DFT (r2SCAN) gives CaRu2Ge2 in I4/mmm, #139 a highest phonon frequency of 285 cm-1, a mean phonon frequency of 184 cm-1, a Debye temperature of the mean phonon frequency of 353 K, a widest phonon gap of 0 cm-1, a zero point energy of 34.2 meV/atom and an isochoric specific heat at 298 K of 0.299 J/(g K).
r2SCAN+rVV10 gives CuInSe2 in P3m1, #156 (300 K) a frequency below which heat is carried (50%) of 32 cm-1 and a frequency below which heat is carried (90%) of 62 cm-1.
r2SCAN+rVV10 predicts that CdBeTe2 in Pna21 (at 300 K) has a frequency below which heat is carried in 100 nm grains (50%) of 41 cm-1 and a frequency below which heat is carried in 100 nm grains (90%) of 119 cm-1.
DFT (PBEsol) gives CoNi2ZnN in P4/mmm, #123 a current weighted mean free path at 300 K of 5.3 nm and a currents spin polarisation towards the majority of 35 %.
r2SCAN + SOC predicts that skutterudite IrP3 (remark: The undoped crystal's own electrons and holes change the coefficient by 10 μV/K or more up to 10¹⁸ per cm³ at 600 K and up to 10¹⁹ at 900 K, and the second set's often at heavier doping and lower temperature too. Those values hang on the gap, and on giving electrons and holes the same relaxation time. r2SCAN usually makes a gap too narrow. HSE06 gives these bands a gap of 0.78 eV) has a undoped Seebeck coefficient with scattering by density of states (300 K) of 564 μV/K, a undoped Seebeck coefficient with scattering by density of states (600 K) of 266 μV/K and a undoped Seebeck coefficient with scattering by density of states (900 K) of 177 μV/K.
DFT (r2SCAN) gives CaPdTeO6 in P-31c, #163 (300 K) a cubic forces at classical thermal displacements percent of harmonic of 13, a four phonon percent of heat carrying phonons scattering of 4 and a tunnelling percent of conductivity of 2.
r2SCAN+rVV10 and r2SCAN predicts that stannite-type Cu2ZnSiTe4 has an electron Frohlich coupling of 0.119, an electron polaron binding of 3.1 meV, an electron polaron mass of 0.21 m_e, a hole Frohlich coupling of 0.156, a hole polaron binding of 4.0 meV and a hole polaron mass of 0.35 m_e.
DFT (r2SCAN) predicts that CaAuIn in Pnma, #62 has a rms displacement at 298 K (Ca, a) of 0.109 Å, a rms displacement at 298 K (Ca, b) of 0.111 Å, a rms displacement at 298 K (Ca, c) of 0.113 Å, a rms displacement at 298 K (Au, a) of 0.114 Å, a rms displacement at 298 K (Au, b) of 0.102 Å and a rms displacement at 298 K (Au, c) of 0.108 Å.
r2SCAN+rVV10 and r2SCAN predicts that Cu2HgSiTe3S in Cm (remark: signs depend on the cell's orientation) has a piezoelectric strain coefficient (d11) of 5.8 pC/N, a piezoelectric strain coefficient (d12) of 1.6 pC/N, a piezoelectric strain coefficient (d13) of -3.2 pC/N, a piezoelectric strain coefficient (d15) of -11.6 pC/N, a piezoelectric strain coefficient (d24) of 5.8 pC/N and a piezoelectric strain coefficient (d26) of 2.7 pC/N.
DFT (r2SCAN) predicts that LaInO3 in P21/m (at 600 K) has a median speed (heat carriers along the worst direction) of 1.6 km/s and a median lifetime (heat carriers along the worst direction) of 7.1 ps.
r2SCAN+rVV10 predicts that As2P in C2/m, #12 has a highest phonon frequency of 394 cm-1, a mean phonon frequency of 205 cm-1, a Debye temperature of the mean phonon frequency of 392 K, a widest phonon gap of 49 cm-1, a zero point energy of 38.0 meV/atom and an isochoric specific heat at 298 K of 0.374 J/(g K).
r2SCAN+U gives BaCuCoF6 in C2 a net magnetic moment of 0.0 μB/atom.
r2SCAN+U predicts that Ba3MnSb2O6 in P-3m1, #164 has a rms displacement along one axis at 298 K (Ba) of 0.091 Å, a rms displacement along one axis at 298 K (Mn) of 0.080 Å, a rms displacement along one axis at 298 K (Sb) of 0.076 Å and a rms displacement along one axis at 298 K (O) of 0.105 Å.
DFT (r2SCAN) predicts that SmAg2Si2 in I4/mmm, #139 has a highest phonon energy of 58 meV.
r2SCAN+rVV10 and r2SCAN predicts that BaSiAs2 in I-42d, #122 has a largest shear thickness coupling k2 of 3.7 %, a largest clamped film e31f of 0.67 C/m² and a largest harvesting figure of 3.4 GPa.
PBEsol + SOC predicts that LaPdSn in P-62m has a phonon-limited resistivity at 300 K of 47 μΩ cm.